Relaxed structures from a DFT study of the reaction MoO2* → MoO* + O* on Si-terminated Mo3Si(110) precovered with 14.8 Si per nm²

They can include metastable forms and reference structures, such as a clean host or a free molecule. Learned potentials proposed many of the starting structures, and made any amorphous part.

A slab (Mo48Si44), relaxed in rev-vdW-DF2 with the first 32 atoms held:
92
Lattice="11.9807 0 0 -3.9936 11.2955 0 0 0 25" pbc="T T F"
Si 5.99 0 6
Si 9.984 1.412 6
Si 1.997 2.824 6
Si 5.99 4.236 6
Si -1.997 5.648 6
Si 1.997 7.06 6
Si 5.99 8.472 6
Si -1.997 9.884 6
Mo 0.499 0.706 6.865
Mo 3.494 0.706 6.865
Mo -0.499 3.53 6.865
Mo 8.486 3.53 6.865
Mo 4.493 6.354 6.865
Mo 7.488 6.354 6.865
Mo 0.499 9.178 6.865
Mo 3.494 9.178 6.865
Mo 7.987 0.706 7.729
Mo 5.99 2.118 7.729
Mo 3.994 3.53 7.729
Mo 1.997 4.942 7.729
Mo 0 6.354 7.729
Mo -1.997 7.766 7.729
Mo 7.987 9.178 7.729
Mo 5.99 10.59 7.729
Mo 1.498 2.118 8.594
Mo 10.483 2.118 8.594
Mo 6.49 4.942 8.594
Mo 9.485 4.942 8.594
Mo 2.496 7.766 8.594
Mo 5.491 7.766 8.594
Mo -1.498 10.59 8.594
Mo 1.498 10.59 8.594
Si 0.002 0.01 9.433
Si 3.992 1.4 9.424
Si -0.004 4.229 9.439
Si -0.008 8.486 9.421
Si 3.986 9.882 9.439
Si 7.987 2.824 9.474
Si 4.009 5.648 9.466
Si 7.977 7.047 9.477
Mo 9.425 0.647 10.302
Mo 6.522 0.762 10.336
Mo 5.471 3.502 10.312
Mo 2.542 3.603 10.329
Mo 1.486 6.316 10.323
Mo -1.484 6.398 10.311
Mo -2.548 9.112 10.323
Mo 6.529 9.225 10.269
Mo 1.997 0.714 11.104
Mo -0.007 2.117 11.145
Mo 3.988 7.758 11.118
Mo 2.013 9.153 11.097
Mo 9.953 3.518 11.165
Mo 7.977 4.939 11.186
Mo 6 6.362 11.208
Mo 0.013 10.572 11.207
Mo 4.364 2.002 12.059
Mo 0.422 4.827 12.092
Mo -0.38 7.88 12.065
Mo 7.576 10.695 12.108
Mo 4.371 10.446 12.179
Mo 7.57 2.171 12.276
Mo 3.551 5.087 12.295
Mo 8.468 7.659 12.317
Si 6.031 8.601 12.611
Si 6.047 0.05 12.731
Si 9.982 1.262 12.669
Si 2.037 2.91 12.707
Si -2.105 9.851 12.691
Si 5.923 4.076 12.77
Si -1.896 5.742 12.779
Si 1.934 7.022 12.788
Si 0.85 1.054 13.616
Si -0.799 3.229 13.611
Si 3.185 0.423 13.693
Si 8.781 3.896 13.714
Si 7.288 5.868 13.748
Si 4.971 6.647 13.73
Si 2.801 9.058 13.677
Si 0.449 9.662 13.784
Si 3.946 3.203 14.316
Si 1.702 4.773 14.345
Si -0.016 6.402 14.258
Si 5.837 1.772 14.355
Si -1.58 8.204 14.407
Si 7.498 9.246 14.414
Si 8.658 0.348 14.473
Si 4.942 9.057 14.746
Si 11.091 0.211 14.906
Si 7.842 2.387 15.346
Si 3.747 5.292 15.334
Si 8.42 7.308 15.318
